| crystal | space group | case | functional | result |
|---|---|---|---|---|
| Ba1 Bi2 Li2 | P4/nmm | - | r2SCAN+rVV10 | smallest eigenvalue of the plasma frequency tensor 0.87 eV; flat-surface absorptance averaged over the solar spectrum 49 % |
| Lu1 Mg1 Pd2 | P4/mmm | wavelength: 633, thickness: 10 | PBEsol | smallest eigenvalue of the plasma frequency tensor 5.94 eV; R at 633 nm 57 %; plasmonic figure of merit −ε′/ε″ at 633 nm 0.51; color coordinate L* 78; a* value 0.00; CIELAB b* 8 |
| P1 Pt1 Zr1 | Pnma | wavelength: 633, thickness: 10 | PBEsol | smallest eigenvalue of the plasma frequency tensor 2.59 eV; R at 633 nm 50 %; plasmonic figure of merit −ε′/ε″ at 633 nm 0.00; color coordinate L* 76; a* value -1; CIELAB b* 1 |
| B1 Cl1 F3 Hg3 | Cm | - | r2SCAN+rVV10 | smallest eigenvalue of the plasma frequency tensor 0.12 eV; flat-surface absorptance averaged over the solar spectrum 57 %; plasmonic figure of merit −ε′/ε″ at 633 nm 0.00; R at 633 nm 41 % |
| N2 Sc1 Ti1 | I41/amd | - | r²SCAN | smallest eigenvalue of the plasma frequency tensor 4.56 eV; flat-surface absorptance averaged over the solar spectrum 44 %; light transmittance τ_v of a layer of thickness 200 nm under daylight illumination 3 %; ratio of the two largest principal plasma energies (smaller/larger) 1 |
| SrIrGe3 | I4mm | wavelength: 532, thickness: 10 | PBEsol | smallest eigenvalue of the plasma frequency tensor 3.74 eV; ratio of the two largest principal plasma energies (smaller/larger) 0.81; R at 532 nm 49 %; plasmonic figure of merit −ε′/ε″ at 532 nm 0.00; color coordinate L* 76; a* value 5 |
| Au2 Na1 Sr1 | Fm-3m | wavelength: 633, thickness: 10 | PBEsol | smallest eigenvalue of the plasma frequency tensor 4.91 eV; ratio of the two largest principal plasma energies (smaller/larger) 1; width of the transparency window above the lowest plasmon 0.00 eV; R at 633 nm 30 %; plasmonic figure of merit −ε′/ε″ at 633 nm 0.00; color coordinate L* 72 |
| HfBH | R-3m | wavelength: 633, thickness: 10 | PBEsol | smallest eigenvalue of the plasma frequency tensor 4.36 eV; R at 633 nm 55 %; plasmonic figure of merit −ε′/ε″ at 633 nm 0.13; color coordinate L* 77; a* value 1; CIELAB b* 7 |
| Al2 Pd1 | Fm-3m | - | r²SCAN | smallest eigenvalue of the plasma frequency tensor 8.53 eV; flat-surface absorptance averaged over the solar spectrum 17 %; plasmonic figure of merit −ε′/ε″ at 633 nm 5.09; R at 633 nm 91 %; light transmittance τ_v of a layer of thickness 10 nm under daylight illumination 60 % |
| N1 Sb1 Th1 | I4/mmm | wavelength: 1064, thickness: 10 | r²SCAN | smallest eigenvalue of the plasma frequency tensor 1.13 eV; R at 1064 nm 64 %; plasmonic figure of merit −ε′/ε″ at 1064 nm 1.39; color coordinate L* 70; a* value 19; CIELAB b* 6 |
| Ir1 P2 Rh4 Sc2 | P4/mmm | wavelength: 450, thickness: 10 | PBEsol | smallest eigenvalue of the plasma frequency tensor 3.58 eV; R at 450 nm 56 %; plasmonic figure of merit −ε′/ε″ at 450 nm 0.26; color coordinate L* 81; a* value 2; CIELAB b* 2 |
| Al2 Ga1 Ni2 | P-3m1 | wavelength: 633, thickness: 10 | PBE | smallest eigenvalue of the plasma frequency tensor 4.24 eV; R at 633 nm 49 %; plasmonic figure of merit −ε′/ε″ at 633 nm 0.00; color coordinate L* 74; a* value 1; CIELAB b* 1 |
| Ga6 Pd1 Pt2 | P-3m1 | wavelength: 633, thickness: 10 | PBEsol | smallest eigenvalue of the plasma frequency tensor 7.45 eV; R at 633 nm 77 %; plasmonic figure of merit −ε′/ε″ at 633 nm 1.70; color coordinate L* 84; a* value 5; CIELAB b* 22 |
| Pd4In3Ga | Im-3m | wavelength: 633, thickness: 10 | PBEsol | smallest eigenvalue of the plasma frequency tensor 7.17 eV; ratio of the two largest principal plasma energies (smaller/larger) 1; R at 633 nm 57 %; plasmonic figure of merit −ε′/ε″ at 633 nm 0.60; color coordinate L* 76; a* value 4 |
| Ir1 Sn4 Ti1 | P4/nbm | wavelength: 633, thickness: 10 | PBEsol | smallest eigenvalue of the plasma frequency tensor 2.76 eV; ratio of the two largest principal plasma energies (smaller/larger) 1; R at 633 nm 52 %; plasmonic figure of merit −ε′/ε″ at 633 nm 0.00; color coordinate L* 79; a* value -2 |
| In1 Mg1 Pt2 | Fm-3m | wavelength: 633, thickness: 10 | PBEsol | smallest eigenvalue of the plasma frequency tensor 7.63 eV; ratio of the two largest principal plasma energies (smaller/larger) 1; R at 633 nm 56 %; plasmonic figure of merit −ε′/ε″ at 633 nm 0.59; color coordinate L* 75; a* value 5 |
| Zr4TiTe4 | I4/m | wavelength: 633, thickness: 10 | r²SCAN | smallest eigenvalue of the plasma frequency tensor 2.43 eV; ratio of the two largest principal plasma energies (smaller/larger) 1; R at 633 nm 50 %; plasmonic figure of merit −ε′/ε″ at 633 nm 0.07; color coordinate L* 72; a* value 4 |
| C8 Cd3 Si8 | P3m1 | wavelength: 450, thickness: 10 | r²SCAN | smallest eigenvalue of the plasma frequency tensor 0.00 eV; ratio of the two largest principal plasma energies (smaller/larger) 1; R at 450 nm 22 %; plasmonic figure of merit −ε′/ε″ at 450 nm 0.05; color coordinate L* 82; a* value -10 |
| O7 Ta3 | I-4m2 | - | r2SCAN+rVV10 | smallest eigenvalue of the plasma frequency tensor 0.27 eV; flat-surface absorptance averaged over the solar spectrum 67 %; plasmonic figure of merit −ε′/ε″ at 633 nm 0.00; R at 633 nm 32 % |
| Ba1 Ir2 P2 | I4/mmm | wavelength: 633, thickness: 10 | PBEsol | smallest eigenvalue of the plasma frequency tensor 4.31 eV; R at 633 nm 44 %; plasmonic figure of merit −ε′/ε″ at 633 nm 0.00; color coordinate L* 68; a* value 6; CIELAB b* 5 |
| Na1 S2 Zr1 | R-3m | - | r2SCAN+rVV10 | smallest eigenvalue of the plasma frequency tensor 1.34 eV; flat-surface absorptance averaged over the solar spectrum 60 %; plasmonic figure of merit −ε′/ε″ at 633 nm 0.00; R at 633 nm 7 % |
| LiSb2 | Fm-3m | - | r²SCAN | smallest eigenvalue of the plasma frequency tensor 10.00 eV; flat-surface absorptance averaged over the solar spectrum 4 %; plasmonic figure of merit −ε′/ε″ at 300 nm 5.78; R at 300 nm 86 %; light transmittance τ_v of a layer of thickness 10 nm under daylight illumination 33 %; reflectance difference between polarizations at 300 nm 0 points |
| BaPd3Te2 | P321 | - | r²SCAN | smallest eigenvalue of the plasma frequency tensor 2.54 eV |
| Mg2 Pd1 Rh1 Sb2 | P-4m2 | - | r²SCAN | smallest eigenvalue of the plasma frequency tensor 4.73 eV; flat-surface absorptance averaged over the solar spectrum 34 %; plasmonic figure of merit −ε′/ε″ at 633 nm 1.36; R at 633 nm 63 %; light transmittance τ_v of a layer of thickness 10 nm under daylight illumination 68 %; reflectance difference between polarizations at 633 nm 3 points |
| Al4 Li1 Pd2 | R-3m | - | r²SCAN | smallest eigenvalue of the plasma frequency tensor 7.47 eV; flat-surface absorptance averaged over the solar spectrum 25 %; plasmonic figure of merit −ε′/ε″ at 633 nm 3.33; R at 633 nm 84 %; light transmittance τ_v of a layer of thickness 10 nm under daylight illumination 69 % |
| SrMgAu | Pnma | - | r²SCAN | smallest eigenvalue of the plasma frequency tensor 3.35 eV; flat-surface absorptance averaged over the solar spectrum 32 %; plasmonic figure of merit −ε′/ε″ at 350 nm 0.99; R at 350 nm 55 %; light transmittance τ_v of a layer of thickness 10 nm under daylight illumination 31 %; reflectance difference between polarizations at 350 nm 15 points |
| Heusler LuPd2In | Fm-3m | wavelength: 633, thickness: 10 | PBEsol | smallest eigenvalue of the plasma frequency tensor 6.17 eV; R at 633 nm 68 %; plasmonic figure of merit −ε′/ε″ at 633 nm 1.30; color coordinate L* 77; a* value 6; CIELAB b* 34 |
| LiGa2Al2 | I4/mmm | wavelength: 250, thickness: 10 | PBEsol | smallest eigenvalue of the plasma frequency tensor 3.31 eV; ratio of the two largest principal plasma energies (smaller/larger) 1; R at 250 nm 78 %; plasmonic figure of merit −ε′/ε″ at 250 nm 2.28; color coordinate L* 85; a* value -4 |
| Cu2 Mg1 Sc1 | Fm-3m | wavelength: 250, thickness: 10 | PBEsol | smallest eigenvalue of the plasma frequency tensor 5.67 eV; ratio of the two largest principal plasma energies (smaller/larger) 1; R at 250 nm 42 %; plasmonic figure of merit −ε′/ε″ at 250 nm 0.03; color coordinate L* 72; a* value 2 |
| TlCu2S2 | I4/mmm | - | r²SCAN | smallest eigenvalue of the plasma frequency tensor 1.93 eV; flat-surface absorptance averaged over the solar spectrum 64 %; ratio of the two largest principal plasma energies (smaller/larger) 1 |
| O2 Te3 Th2 | P4mm | wavelength: 633, thickness: 10 | PBEsol | smallest eigenvalue of the plasma frequency tensor 0.39 eV; R at 633 nm 32 %; plasmonic figure of merit −ε′/ε″ at 633 nm 0.00; color coordinate L* 64; a* value 0.00; CIELAB b* -1 |
| Na2 Zn1 | Pnma | - | r2SCAN+rVV10 | smallest eigenvalue of the plasma frequency tensor 3.71 eV |